Calculated properties

Calculations on MoO2Cl2 adsorbed on Ge(100)-(2×1), with one OH and one H on each dimer, and every OH on the same side of the row (coverage 0.78 per nm², intact) with r²SCAN+rVV10 yield a minimum Mo-O distance between adsorbate Mo and surface O of 2.19 Å, a shortest H-bond distance r(H···O), surface-donated of 1.95 Å, a largest Mo-Cl bond length change upon adsorption of 0.078 Å and a largest Mo-O bond length change upon adsorption of 0.024 Å. With r²SCAN+rVV10, we obtain for benzaldehyde adsorbed on dried amorphous SiO2, with strained, exposed Si and 1.4 free OH per nm² (associative (non-dissociative) adsorption at 0.69 nm⁻²) (remark: one small patch, and a learned potential made the glass; the surface is metastable, as it has a lower form; at best metastable, as a reacted form is lower in r2SCAN+rVV10) a minimum O-Si distance between adsorbate O and surface Si of 1.83 Å, a largest C-O bond length change upon adsorption of 0.050 Å, a largest C-C bond length change upon adsorption of -0.047 Å and a largest C-H bond length change upon adsorption of -0.020 Å. Calculations on the gas-phase dissociation Rh(dmae)2⁺ → Rh(dmae) + dmae⁺ (rearranged) (dmae: 2-dimethylaminoethoxo) with ωB97M-V//ωB97X-D3(BJ) (remark: not checked against measurements; a ground state's spin is unsure; spin-contaminated) yield a 0 K dissociation energy of 3.16 eV. With r²SCAN ΔSCF, we obtain for an O atom (neighbours Ga at 1.83 Å (which has 4 O), Zn at 1.99 Å (4 O), In at 2.18 Å (6 O)) in amorphous In-Ga-Zn oxide (In:Ga:Zn = 2:2:1) (defect-free, quenched sample 8) (remark: not checked against measurements; a learned potential made the glass) an O 1s binding energy relative to the average for oxygen in the defect-free film of -0.67 eV. With r²SCAN ΔSCF on HSE06 geometries, we obtain for an Al atom (bonded to 6 O at 1.86 to 1.99 Å; 1.7 Å into the amorphous Al2O3 from the interface at the Ga face (0001) of GaN) in a stack of Al2O3/GaN(0001) interface (remark: atoms' shifts narrowly missed their lab check; one small model of the interface; the glass has partly ordered; the frozen core made Al's shifts 12% off in test molecules) an Al 2p BE shift (reference: mean peak position inside the amorphous Al2O3 film) of -0.53 eV. Calculations on Rh(CH2CHCH2)3* + O* → Rh(CH2CHCH2)2* + CH2CHCH2O* over Rh(111) at an O precoverage of 5.1 per nm² (periodic surface cell of 1.57 square nanometres) with rev-vdW-DF2 (remark: this method missed its lab check on clean surfaces' barriers; the barrier may be too high, as the path starts above the reactants' lowest state; the barrier may be too low, as DFT didn't follow the whole path; DFT didn't follow the whole path) yield a ΔE‡ from the separately adsorbed reactants of 2.04 eV. With RPBE on rescaled r²SCAN geometries, we obtain for interstitial H in VSi2 [P6222] (another low site, H next to 2 V and 2 Si, 1.62 Å from the nearest ideal Si site) (remark: not checked against measurements) a ΔE without ZPE vs. the lowest-energy r2SCAN site (H next to 2 V and 2 Si) of 0.20 eV. With DD-r²SCAN, we obtain for the hydrogen-carbon pair (H(i)–C(O)) in beta-gallium oxide (energetically preferred configuration in each charge state) (remark: not checked against measurements) a minimum eigenvalue of the elastic dipole tensor P(q = +1), electron chemical potential at the VBM (positive for a defect that expands the host) of -0.7 eV, an intermediate principal component of the defect elastic dipole in charge state +1, Fermi energy at the valence-band maximum, positive for a defect that expands the host of 12.6 eV and a largest principal elastic dipole component, q = +1, Fermi level referenced to and set at the VBM (positive sign for lattice dilation) of 15.5 eV. Calculations on an isolated system of one neutral arsenic atom and one neutral lanthanum atom (positive sign corresponds to δ+ on La, lowest electronic state obtained) with scalar-relativistic r²SCAN yield a μ(R = 1.3 Å) of 1.73 D, a μ(R = 1.4 Å) of 2.31 D, a μ(R = 1.5 Å) of 3.08 D, a μ(R = 1.6 Å) of 3.54 D, a μ(R = 1.8 Å) of 3.52 D and a μ(R = 2 Å) of 5.51 D. Calculations on iridium at an interstitial site in β-silicon nitride [P6_3/m, hexagonal] (spin-polarized, total moment 1 μB at charge state 0 and 0 μB at charge state -1) with r²SCAN (remark: the carrier changes its orbital on the way; such barriers missed their lab check, and real ones can be far lower) yield a classical barrier for electron capture at charge state 0 (configuration-coordinate diagram) of 0.50 eV, a Marcus barrier for conduction-band electron capture by the 0 charge state of 0.19 eV and an Eb (Marcus), hole capture, q = -1 of 0.23 eV. With r²SCAN+rVV10, we obtain for the reaction H(g) → H(surface) on bare Al(110) following hydrogen adsorption, 13.3 × 10¹⁴ cm⁻² H added (in-plane supercell area: 0.90 nm2) (remark: this method missed its lab check; a rebuilt layer, which a real surface needn't reach) a mean differential reaction energy over the range from zero to this coverage of -2.36 eV. With r²SCAN, we obtain for polar Pca2₁ ZrO2 containing Mg on 6.25% of cation sites together with compensating O-site vacancies on 3.12% of O sites (zero external stress, random alloy modelled by one Zr30Mg2O62 SQS) (remark: linear only in small fields) a mean static dielectric constant at fixed strain of 27.9, a long-axis (a) static dielectric constant, strain-clamped of 20.9, a static dielectric constant along b at fixed strain of 27.1 and a static dielectric constant along the polar c axis at fixed strain of 35.6. Calculations on an O atom (bonded to 3 In and 1 Zn; 2.58 Å from the defect) at an O vacancy holding one H (charge +1; as H on metal; the missing O was bonded to 2 Ga and 1 Zn; nearest metals Ga at 1.8 Å, Ga at 2.0 Å, Zn at 2.7 Å, Zn at 2.9 Å and Zn at 3.2 Å) in a-InGaZnO4 (cooling rate 3 K/ps) with r²SCAN (remark: not checked against measurements; a learned potential made the glass; without the cell's charged background, about 0.2 eV higher per unit of positive charge; with the core hole its sign may differ) yield an initial-state O 1s core-level binding energy shift relative to the O average in the defect-free film of -0.46 eV and an initial-state oxygen 1s core-electron binding energy minus that of the same atom without the defect of -0.62 eV. Calculations on Sn5Rh3Y2 [Cmc2_1, orthorhombic] (r2SCAN cell and atomic positions, with b > c > a) with PBEsol + Boltzmann transport with a constant mean free path (remark: the same calculation in r2SCAN missed its lab check; so anisotropic that a polycrystal's value can lie far from the mean) yield a Hall carrier concentration nH at 295 K (from the magnitude of the mean RH) of 1.15 ×10²² cm⁻³ and a Hall mobility at 295 K divided by the mean free path in nm of 2.37 cm²/Vs. With ωB97M-V/SMD//B3LYP-D4 with 12 explicit outer waters and a learned potential's vibrations, we obtain for the aqueous conversion of [WO3(H2SiO4)(H2O)]²⁻ (octahedral, singlet, ligand bound by 2 O, protonated at O ×2) to [WO2(H3SiO4)(OH)3]²⁻ (octahedral, singlet, ligand bound by 1 O, protonated at O ×3) (balanced by liquid water; ligand, in any protonation state: silicate) (remark: not checked against measurements; unsure by about 10 kJ/mol) a standard ΔG at 25 °C of 15.0 kJ mol⁻¹. Calculations on the dissociation step *CNC(CH2)NC → *CH2CNC + *CN on N/Ru(0001) with 3.9 N atoms per nm² already on the surface (periodic surface cell of 1.02 square nanometres) with harmonic transition-state theory on RPBE//rev-vdW-DF2 (remark: the layer rearranges into a higher form than its reference, and a lower one may exist; the search may have missed a lower arrangement of the layer) yield a log10 kf(200 °C) in s⁻¹ of 2.8, a log10 kf(300 °C) in s⁻¹ of 4.7, a log10 kf(400 °C) in s⁻¹ of 6.1 and a common logarithm of the rate constant of the back reaction in s⁻¹ per site, at 300 °C and unit coverages of 4.1. Calculations on the reaction SiHCl3(g) → SiCl3* + H* (dissociative adsorption) at the two atoms of one dimer (bare Si and bare Si) on otherwise Cl-terminated Si(001)-(2×1) (computational cell spanning 2.36 nm^2) with HSE06-D3(BJ)//r²SCAN+rVV10 with a ωB97M-V cluster correction (remark: not checked against measurements) yield an E_ads before reaction (negative = bound) of -0.75 eV and an energy change on forming the product from the separated reactants of -2.28 eV. With r²SCAN-D4/SMD//B3LYP-D4, we obtain for the aqueous cleavage of the Ge-O bond of GeCl2(OH)-OGeH3 (a cluster model of GeO2) by OH⁻ (3 further explicit waters, etchant at 1 mol/L, associative path) (remark: this method missed its lab check) a G_rel of the reactant complex (RC) at 25 °C, with the infinitely separated reactants set to zero of -27.2 kJ mol⁻¹, a ΔG‡(TS1) relative to separated reactants (Ge–O formation + 2 H transfers, 25 °C) of 4.0 kJ mol⁻¹, a Gibbs free energy of the first intermediate (adduct) relative to the separated reactants at 25 °C of -61.7 kJ mol⁻¹, a Gibbs energy of the Ge–O bond-forming transition state (TS2) at 25 °C measured from the reactants at infinite separation of -30.5 kJ mol⁻¹, a relative Gibbs energy of the adduct INT2 (25 °C, separated reactants as zero) of -38.1 kJ mol⁻¹ and a ΔG(separated reactants → TS3) at 25 °C with 3 H transfers in TS3 of -21.4 kJ mol⁻¹. Calculations on the ligand dissociation step Al(CH3CH(CH2)CH3)F2_ads → AlF2_ads + CH3CH(CH2)CH3_ads on the Al-terminated Al3Ta(110) slab with rev-vdW-DF2 (remark: this method puts whole depositions too far uphill) yield an energy of reaction with all species adsorbed separately of 0.84 eV. With B2GP-PLYP-D3(BJ)//ωB97X-D3(BJ), we obtain for gaseous MoMeF4 (name: tetrafluoro(methyl)molybdenum) (remark: not checked against measurements) a VIE of 9.52 eV, a vertical EA of 1.87 eV, an AEA of 2.75 eV and a VDE (anion) of 3.38 eV. Calculations on Cd on Si's site in zinc-blende GeSi [F-43m] with DD-RSH-CAM yield a minimum Cd–Ge interatomic distance in charge state +1 of 2.53 Å, a magnitude of the Cd displacement from its lattice site for defect charge +1 of 0.02 Å, a minimum Cd–Ge interatomic distance in charge state 0 of 2.50 Å, a magnitude of the Cd displacement from its lattice site for defect charge 0 of 0.00 Å, a minimum Cd–Ge interatomic distance in charge state -1 of 2.50 Å and a magnitude of the Cd displacement from its lattice site for defect charge -1 of 0.00 Å. With RPBE, we obtain for chlorine diffusing interstitially in nickel [Fm-3m, cubic] (ferromagnetic state, highest-energy saddle for three-dimensional migration, Cl–Ni coordination number 4) an energy ħω of the lower of the two Cl modes transverse to the diffusion path (frozen lattice) of 52 meV and an upper local-mode energy ħω_⊥ of chlorine transverse to the path (frozen host) of 52 meV. Calculations on the etch step *TiI + *I → TiI2(g) (the Ti is an adatom, and takes I from the terrace) on Ti(0001) whose terrace holds 0.8 I atoms per nm² (in-plane supercell area: 1.19 nm2) with RPBE//r²SCAN+rVV10 (remark: not checked against measurements; its electronic state is in doubt; r2SCAN+rVV10's magnetism here may be an artefact; the open-shell product is less sure; the saddle may be that of another motion) yield an overall barrier height with desorption, max(Ej − Ei) for state j after state i of 4.01 eV. With transition-state theory on RPBE//r²SCAN+rVV10, we obtain for the reaction O-H* + AlMe2(OiPr) → O-AlMe(OiPr)* + CH4 (first ligand exchange) on hydroxylated hexagonal La2O3(0001) (10.0 OH nm⁻²) (1.20 nm² simulation cell) (remark: r2SCAN+rVV10 missed its lab check on barriers; a higher saddle may lie on the way) a log₁₀ of the first-order rate constant for reaction from the adsorbed state, in s⁻¹, at 100 °C of 2.7, a log₁₀ of the first-order rate constant for reaction from the adsorbed state, in s⁻¹, at 200 °C of 4.8, a log₁₀ of the first-order rate constant for reaction from the adsorbed state, in s⁻¹, at 300 °C of 6.1 and a log₁₀ of the first-order rate constant for reaction from the adsorbed state, in s⁻¹, at 400 °C of 7.0.